First-principles data

Zr3Al2N (space group P4132, cubic) by HSE06 -> calculated electronic band gap 0.00 eV
Zr4CuP (space group P4/mcc, tetragonal), compare: mixture by PBEsol against the same mixture relaxed again -> PBEsol decomposition energy ΔE_decomp (compound minus competing-phase mixture) 61 meV per atom
CaCu4P2 (space group P42/mnm) by phonons alone in r2SCAN, at 300 K -> r2SCAN electron mean free path at 300 K, including any spin-orbit correction 20.0 nm, resistivity due to electron-phonon scattering at 300 K 16.86 micro-ohm cm
Ta5B6 (space group Cmmm), (131) surface by r2SCAN -> surface formation energy 2.95 J/m²
ScHf3O (space group Pm-3m, cubic) by r2SCAN -> mass per unit volume 10.79 g/cm3, signed distance to the hull of all other phases (positive above) 239 meV per atom, E_coh per atom 6.24 eV atom⁻¹, density of states at the Fermi level 1.06 per eV per atom
rhombohedral arsenic(III) telluride by HSE06 -> calculated electronic band gap 0.53 eV; vs experiment: As2Te3 (C2/m): band gap = 1.0 eV (298 K)
antifluorite Mg2Ge (space group Fm-3m) by r2SCAN+rVV10 -> mass per unit volume 3.14 g/cm3, signed distance to the hull of all other phases (positive above) -94 meV per atom, E_coh per atom 2.91 eV atom⁻¹; vs experiment: density = 3.09 g/cm³ (298 K)
MgPd5Te (space group P4/mmm) by PBEsol -> modulus of rigidity 55 GPa, Young's modulus (Y) 146 GPa
ScCu2Al (space group Fm-3m) by r2SCAN -> ρph(300 K) along the best-conducting direction (r2SCAN, SOC-corrected where applicable) 13.55 micro-ohm cm
Al4V2O9 (space group P-3c1, trigonal) by r2SCAN+rVV10 -> net magnetic moment μ 0.13 μ_B/atom
Ni3AlO6 (space group P21/m, monoclinic), double counting: fixed, bands: r2scan, kelvin: 600, wavelength: 5000 by r2SCAN+DMFT at 600 K with no U on the anions and a fixed double counting (remark: as a metal, which may be false) -> energy gap of the paramagnetic phase in the DMFT optical-response calculation 0.0 eV, DMFT reflectance at 5000 nm 51 %, optical absorption coefficient α at λ = 5000 nm (DMFT) 7.0 per μm, DMFT optical spectral weight below 0.5 eV relative to band theory 25 %, solar absorptance αs of the smooth metallic surface (DMFT) 70.8 %, DMFT luminous transmittance of a 10 nm thick metallic film 47 %
Sc3AgO (space group Imma, orthorhombic) by HSE06 -> calculated electronic band gap 0.00 eV
Hf4Os3Ir (space group Im-3m, cubic) by r2SCAN (remark: the magnetic order is undecided) -> net magnetic moment μ 0.01 μ_B/atom
SrIn2N2 (space group R-3m, rhombohedral) by r2SCAN -> net magnetic moment μ 0.00 μ_B/atom
MgHg2BeO4 (space group I-42m, tetragonal) by r2SCAN -> r2SCAN electronic dielectric constant 8.25
AgAl3P2Te2 (space group P-4m2, tetragonal) by PBEsol, with the gap widened to HSE06's -> optical dielectric constant ε∞ with the gap opened to match HSE06 7.7, total (electronic + ionic) dielectric constant with the gap shifted to that of HSE06 9.7
M'-thulium orthotantalate by r2SCAN+rVV10 -> mass per unit volume 9.79 g/cm3, signed distance to the hull of all other phases (positive above) -75 meV per atom
chalcopyrite BeGeAs2 by r2SCAN+rVV10 -> mass per unit volume 4.91 g/cm3, signed distance to the hull of all other phases (positive above) -66 meV per atom, E_coh per atom 3.76 eV atom⁻¹
wolframite-type NiMoO4 (space group P2/c) by Boltzmann equation in the hybrid HSE06 (remark: without scattering by spins) -> κL,max/κL,min at 300 K (HSE06, BTE) 2.18, HSE06 Boltzmann-transport lattice thermal conductivity κl along the poorest-conducting direction at 300 K 4.43 W m-1 K-1, direction-averaged lattice thermal conductivity κ_lat at 300 K from the HSE06 phonon BTE 6.72 W m-1 K-1
LaCu2Al4Si (space group Pmm2) by phonons alone in r2SCAN, at 300 K -> r2SCAN electron mean free path at 300 K, including any spin-orbit correction 17.4 nm, resistivity due to electron-phonon scattering at 300 K 15.07 micro-ohm cm
Ti3WC4 (space group I4/mmm, tetragonal) by the Boltzmann equation for a metal (r2SCAN, scaled by Ziman's formula, with PBEsol's spin-orbit correction) -> ρph(77 K) from Ziman's formula (r2SCAN, with any SOC correction) 3.76 micro-ohm cm
Gd5Y3O12 (space group I212121, orthorhombic) by HSE06, on the structure from r2SCAN, of the electrons alone, at long wavelengths -> n_max − n_min 0.000, optical refractive index 1.904
WRh6Sn (space group P4/mmm), (111) surface by r2SCAN -> vacuum work function 4.50 eV
silver tin diselenide (AgSnSe2) (space group R-3m, rhombohedral) by the Boltzmann equation for a metal (on r2SCAN's electron-phonon coupling, with PBEsol's spin-orbit correction) -> r2SCAN electron mean free path at 300 K, including any spin-orbit correction 6.2 nm, resistivity due to phonon scattering at 300 K, calculated with the r2SCAN functional and any correction for spin-orbit interaction 33.90 micro-ohm cm, electrical resistivity of a square nanowire 8 nm wide at 300 K (r2SCAN, with any SOC correction) 56.8 micro-ohm cm, electron momentum relaxation time at 300 K (Drude model) 6.31 fs, ρ_max/ρ_min over directions (r2SCAN, SOC-corrected where applicable) 1.17, ρph(300 K) along the best-conducting direction (r2SCAN, SOC-corrected where applicable) 32.22 micro-ohm cm